Simulation summary

* MgHg4Se5(103) surface [No. 119], top layer Hg, then Se, Hg, Se, Hg, Se and Hg and, on the other side, top layer Se, then Mg: r²SCAN+rVV10 mean E_surf 0.56 J/m², mean tensile surface stress τ (in-plane average) -0.1 N/m